Simulation summary

calcium magnesium silicide(001) surface (Pnma), d_slab = 12.4 Å by GGA-PBEsol => E_vac − E_CBM 2.53 eV
SbAs3Ta4O16 (P2) by MACE-MPA-0 (machine-learned potential) => volume 13.9 Å^3/atom
elpasolite CoNaRb2F6(110) surface, d_slab = 6.1 Å by r2SCAN meta-GGA => mean NN distance 2.114 Å, extent of the slab's atomic coordinates along the surface normal 5.373 Å, min. internuclear distance 1.842 Å
α-SnO (P4/nmm), sheet, 3 layers by revPBE+D3(BJ) => E_vac − E_CBM 3.68 eV; vs experiment: SnO (P4/nmm): electron affinity 3.8 eV (printed film about 4 nm thick, UPS)
ordered Hf0.5Zr0.5N(100) surface (Pmmn), d_slab = 6.3 Å by GGA-PBE => density of states N(E) averaged over approximately EF ± 0.2 eV 0.626 states/eV per atom
MnP-type nickel monogermanide(100) surface, d_slab = 10.6 Å by DFT-LDA => density of states N(E) averaged over approximately EF ± 0.2 eV 0.424 states/eV per atom
chromium(III) bromide, 2D sheet by revPBE => maximum site-projected spin moment 2.787 μB
RuNiSi (P-62m), (10-10) surface, 17.3 Å film by GGA-PBEsol => work function 5.05 eV